[r²SCAN ΔSCF on r²SCAN+rVV10 geometries] distorted form of the adsorbate-free c-TaN(100) surface, surface N atom (bonded to 4 Ta, and to C of the adsorbate; 0.3 Å above the adsorbate-free surface's top heavy atom) beside intact adsorbed acetic acid, surface coverage 0.65 nm⁻² (remark: its lab check passed, but had no case like this; the thin slab distorts; the surface is metastable, as it has a lower form; the slab is probably too thin, so it may be 0.4 eV off; at best metastable, as a reacted form is lower): core-level N 1s binding energy (from the Fermi level, calibrated to one measured line) = 398.46 eV, core-level N 1s binding-energy shift (relative to the substrate's own line) = 0.04 eV, initial-state part of the N 1s shift (relative to the substrate's own line) = -0.36 eV, final-state (screening) part of the N 1s shift (relative to the substrate's own line) = 0.40 eV
[r²SCAN ΔSCF on r²SCAN+rVV10 geometries] amorphous SiO2 with 4.1 OH per nm², N atom (in C2H6NSi; bonded to 2 C and Si; accepting an H bond from O) of the adsorbed product of the step O-SiH(NMe2)2* → O-SiH(NMeCH2)* + HNMe2 (earlier: SiH(NMe2)3 binds at O-H and loses NMe2 as HNMe2), coverage 0.69 per nm² (remark: its lab check passed, but had no case like this; one small patch, and a learned potential made the glass; the surface is metastable, as it has a lower form; the product may have lower forms): core-level N 1s binding energy (from the vacuum level of the adsorbate-free surface, calibrated to one measured line) = 404.60 eV
[HSE06 ΔSCF on r²SCAN+rVV10 geometries] hydroxylated (-111) face of monoclinic-phase HfO2 bearing 2.3 terminal and 2.3 bridging OH groups per square nanometer, N atom (bonded to 2 C and Si, and to Hf of the surface) of intact adsorbed SiMe3(NMe2), surface coverage 0.76 nm⁻² (remark: its lab check passed, but had no case like this): core-level N 1s binding energy (from the vacuum level of the adsorbate-free surface, calibrated to one measured line) = 404.21 eV
[PBEsol ΔSCF on r²SCAN+rVV10 geometries] bare AlN(10-10), N atom (in C6H18HfN3; bonded to 2 C and Hf, and to Al of the surface; one of 2 alike) of the adsorbed product of the step Hf(NMe2)4 → Hf(NMe2)3* + NMe2*, coverage 1.08 per nm² (remark: its lab check passed, but had no case like this; the product may have lower forms): core-level N 1s binding energy (from the vacuum level of the adsorbate-free surface, calibrated to one measured line) = 403.79 eV, core-level N 1s binding-energy shift (relative to the substrate's own line) = 2.43 eV
[PBEsol ΔSCF on r²SCAN+rVV10 geometries] β-Si3N4(0001) (6.0 NH2/nm², 6.0 NH/nm²), surface N atom (bonded to 3 Si, and to Hf of the adsorbate; 1.2 Å below the adsorbate-free surface's top heavy atom) beside the adsorbed product of the step N-H* + N-Hf(NMe2)3* → (N)2Hf(NMe2)2* + HNMe2 (earlier: Hf(NMe2)4 binds at N-H and loses NMe2 as HNMe2), surface coverage 0.67 nm⁻² (remark: its lab check passed, but had no case like this; the product may have lower forms): core-level N 1s binding energy (from the vacuum level of the adsorbate-free surface, calibrated to one measured line) = 400.87 eV, core-level N 1s binding-energy shift (relative to the substrate's own line) = 0.32 eV
[PBEsol ΔSCF on r²SCAN+rVV10 geometries] OH-terminated 4H-SiC(0001) (one OH per surface Si atom), N atom (in C8H26N4Zr; bonded to H, 2 C and Zr; donating an H bond to O; one of 2 alike) of reacted Zr(NMe2)4 (turned into C8H26N4Zr (with H2 from the slab, on O)), surface coverage 1.02 nm⁻² (remark: its lab check passed, but had no case like this; an idealized termination; other products may be lower): core-level N 1s binding energy (from the vacuum level of the adsorbate-free surface, calibrated to one measured line) = 403.88 eV
[PBEsol ΔSCF on r²SCAN+rVV10 geometries] clean (0001) surface of ruthenium, N atom (bonded to 2 C and Si, and to Ru of the surface; one of 3 alike) of intact adsorbed SiH(NMe2)3, surface coverage 0.99 nm⁻² (remark: its lab check passed, but had no case like this; at best metastable, as a reacted form is lower): core-level N 1s binding energy (from the Fermi level, calibrated to one measured line) = 399.77 eV
[PBEsol ΔSCF on r²SCAN+rVV10 geometries] clean TiN(100), surface N atom (bonded to 5 Ti, and to Hf of the adsorbate; 0.1 Å above the adsorbate-free surface's top heavy atom) beside intact adsorbed Hf(NMe2)4, surface coverage 0.86 nm⁻² (remark: its lab check passed, but had no case like this): core-level N 1s binding energy (from the Fermi level, calibrated to one measured line) = 397.40 eV, core-level N 1s binding-energy shift (relative to the substrate's own line) = -0.03 eV
[PBEsol ΔSCF on r²SCAN+rVV10 geometries] clean amorphous InGaZnO4 surface, N atom (bonded to 2 C and Zr, and to Zn of the surface) of intact adsorbed ZrCp(NMe2)3, surface coverage 0.86 nm⁻² (remark: its lab check passed, but had no case like this; one small patch, and a learned potential made the glass; at best metastable, as a reacted form is lower): core-level N 1s binding energy (from the vacuum level of the adsorbate-free surface, calibrated to one measured line) = 404.33 eV
[RPBE ΔSCF on r²SCAN+rVV10 geometries] clean NiAl(110), N atom (bonded to 2 C and Si, and to Al of the surface) of intact adsorbed SiH3(NMe2), surface coverage 1.08 nm⁻² (remark: its lab check passed, but had no case like this): core-level N 1s binding energy (from the Fermi level, calibrated to one measured line) = 399.29 eV
[RPBE ΔSCF on r²SCAN+rVV10 geometries] clean RuAl(110), N atom (bonded to 2 N, and to Ru of the surface) of intact adsorbed benzotriazole, surface coverage 1.00 nm⁻² (remark: its lab check passed, but had no case like this): core-level N 1s binding energy (from the Fermi level, calibrated to one measured line) = 399.57 eV
[r²SCAN ΔSCF on r²SCAN+rVV10 geometries] clean NiSi(010) slab (Miller indices referred to the Pnma cell with b shortest), N atom (bonded to N and O, and to Si of the surface) of intact adsorbed N2O, surface coverage 0.89 nm⁻² (remark: its lab check passed, but had no case like this; the thin slab distorts; the surface is metastable, as it has a lower form; at best metastable, as a reacted form is lower; a bond of the surface opens): core-level N 1s binding energy (from the Fermi level, calibrated to one measured line) = 399.59 eV
[PBEsol ΔSCF on r²SCAN+rVV10 geometries] bare CoSi2(111), ending in a Si-Co-Si trilayer, N atom (bonded to 2 C and Ti, and to Si of the surface; one of 3 alike) of intact adsorbed Ti(NMe2)4, coverage 0.91 per nm² (remark: its lab check passed, but had no case like this): core-level N 1s binding energy (from the Fermi level, calibrated to one measured line) = 399.07 eV
[PBEsol ΔSCF on r²SCAN+rVV10 geometries] Mo(110) with half a monolayer of O adsorbed at three-fold hollows in a (2×1) pattern, N atom (in C6H18N3Ti; bonded to 2 C and Ti, and to Mo of the surface) of the adsorbed product of the step Ti(NMe2)4 → Ti(NMe2)3* + NMe2*, surface coverage 0.89 nm⁻² (remark: its lab check passed, but had no case like this; the product may have lower forms): core-level N 1s binding energy (from the Fermi level, calibrated to one measured line) = 398.34 eV
[PBEsol ΔSCF on r²SCAN+rVV10 geometries] clean (111) surface of iridium, N atom (bonded to 2 C and Zr; one of 2 alike) of intact adsorbed Zr(NMe2)4, surface coverage 0.98 nm⁻² (remark: its lab check passed, but had no case like this): core-level N 1s binding energy (from the Fermi level, calibrated to one measured line) = 397.56 eV
[r²SCAN ΔSCF on r²SCAN+rVV10 geometries] gaseous (3-aminopropyl)triethoxysilane (APTES), N atom (bonded to 2 H and C), isolated molecule: core-level N 1s binding energy (from the vacuum level, calibrated to one measured line) = 404.56 eV, core-level N 1s binding-energy shift (relative to N bonded to 3 H in gaseous NH3) = -0.96 eV, initial-state part of the N 1s shift (relative to N bonded to 3 H in gaseous NH3) = -0.05 eV, final-state (screening) part of the N 1s shift (relative to N bonded to 3 H in gaseous NH3) = -0.91 eV
[PBEsol ΔSCF on r²SCAN+rVV10 geometries] amorphous Al2O3 with 7.2 F per nm², N atom (bonded to 2 C and Si; one of 2 alike) of intact adsorbed SiH(NMe2)3, coverage 0.90 per nm² (remark: its lab check passed, but had no case like this; one small patch, and a learned potential made the glass; the surface is metastable, as it has a lower form): core-level N 1s binding energy (from the vacuum level of the adsorbate-free surface, calibrated to one measured line) = 405.08 eV
[LAK ΔSCF on r²SCAN geometries] metal-insulator-metal stack of monoclinic (010) ZrO2 with (001) TiN electrodes and an additional oxygen dose of 5.5 × 10¹⁴ atoms/cm², mean line of the regular N atoms inside the electrode in a stack (remark: one small model of the interface): core-level N 1s binding energy (from the Fermi level, calibrated to one measured line) = 397.12 eV
[r²SCAN ΔSCF on r²SCAN+rVV10 geometries] hydroxylated monoclinic ZrO2(-111), with 4.5 bridging OH per nm², N atom (bonded to 2 C and Si, and to Zr of the surface; one of 2 alike) of intact adsorbed SiMe2(NMe2)2, coverage 0.75 per nm² (remark: its lab check passed, but had no case like this; a bond of the surface opens): core-level N 1s binding energy (from the vacuum level of the adsorbate-free surface, calibrated to one measured line) = 403.88 eV
[HSE06 ΔSCF on r²SCAN+rVV10 geometries] unpassivated silicon (100) in the p(2×2) tilted-dimer structure, N atom (bonded to 2 H and C, and to Si of the surface) of intact adsorbed tBuNH2, surface coverage 0.85 nm⁻²: core-level N 1s binding energy (from the vacuum level of the adsorbate-free surface, calibrated to one measured line) = 406.03 eV
[PBEsol ΔSCF on r²SCAN geometries] metal-insulator-metal stack of monoclinic (010) HfO2 with (001) TiN electrodes and an additional oxygen dose of 3.7 × 10¹⁴ atoms/cm², added N atom (bonded to 2 Ti at 1.87 to 1.94 Å and 1 Hf at 1.99 Å; 1.7 Å into the monoclinic HfO2(010) from the electrode's outer plane) at interstitial N (1.7 Å into the monoclinic HfO2(010) from the electrode's outer plane) in a stack (remark: atoms' shifts narrowly missed their lab check; one small model of the interface; includes a wider rearrangement of the stack): core-level N 1s binding energy (from the Fermi level, calibrated to one measured line) = 395.60 eV, core-level N 1s binding-energy shift (relative to the mean line inside the electrode without the defect) = -1.78 eV, initial-state part of the N 1s shift (relative to the mean line inside the electrode without the defect) = -1.86 eV, final-state (screening) part of the N 1s shift (relative to the mean line inside the electrode without the defect) = 0.08 eV
[RPBE ΔSCF on r²SCAN+rVV10 geometries] gaseous (diisopropylamino)silane (SiH3(NiPr2)), N atom (bonded to 2 C and Si), free gas-phase molecule: core-level N 1s binding energy (from the vacuum level, calibrated to one measured line) = 403.59 eV, core-level N 1s binding-energy shift (relative to N bonded to 3 H in gaseous NH3) = -1.93 eV
[RPBE ΔSCF on r²SCAN+rVV10 geometries] clean (111) surface of rhodium, N atom (bonded to 2 C and Hf, and to Rh of the surface; one of 3 alike) of intact adsorbed Hf(NMe2)4, surface coverage 1.01 nm⁻² (remark: its lab check passed, but had no case like this): core-level N 1s binding energy (from the Fermi level, calibrated to one measured line) = 398.56 eV
[RPBE ΔSCF on r²SCAN+rVV10 geometries] clean (110) surface of tungsten, N atom (bonded to H, N and C, and to W of the surface) of intact adsorbed 1,2,4-triazole, surface coverage 0.88 nm⁻² (remark: its lab check passed, but had no case like this): core-level N 1s binding energy (from the Fermi level, calibrated to one measured line) = 400.54 eV